Simulation summary

Ta4Pd3Te16 (tantalum palladium telluride) in C2/m
functional: r2SCAN+rVV10
K_0: 37 GPa

Hf3Zr5N2 in Ibam
functional: r²SCAN
K_0: 129 GPa